Ti5ON4 (space group Immm) | DFT-r2SCAN | bulk modulus: 280 GPa
Ca4Sr8Ba (space group I4/m) | DFT-PBEsol | bulk modulus: 13 GPa
SnPd6Hf (space group P4/mmm) | DFT-r2SCAN | bulk modulus: 178 GPa
Bi4Sc5Te (space group I4/m) | r2SCAN+rVV10 | bulk modulus: 67 GPa
Co2Er3Ge4 (space group C2/m) | DFT-r2SCAN | bulk modulus: 103 GPa
MoHgO4 (space group C2/c) | r2SCAN+rVV10 | bulk modulus: 82 GPa
perovskite ErLaO3 | DFT-r2SCAN | bulk modulus: 154 GPa
NbYSr2O6 (space group Fm-3m) | r2SCAN+rVV10 | bulk modulus: 154 GPa
antiperovskite Mn3InN (space group Pm-3m) | DFT-r2SCAN | bulk modulus: 103 GPa
HgCd2S3 (space group Cmc21) | r2SCAN+rVV10 | bulk modulus: 62 GPa
Mn5Ga2Si (space group I4/mmm) | DFT-r2SCAN | bulk modulus: 127 GPa
Ca3Ni2Sn7 (space group Cmmm) | DFT-PBEsol | bulk modulus: 62 GPa
Rh2O3(II)-type Al2O3 | DFT-r2SCAN | bulk modulus: 256 GPa [experiment: Al2O3 (phase not stated): bulk modulus 250.5 GPa (isothermal, ultrasonic)]
ZnNiY (space group P-62m) | DFT-r2SCAN | bulk modulus: 94 GPa
Fe13Ge3 (space group Pm-3m) | DFT-r2SCAN | bulk modulus: 148 GPa
Y5Sb4Te (space group Immm) | r2SCAN+rVV10 | bulk modulus: 66 GPa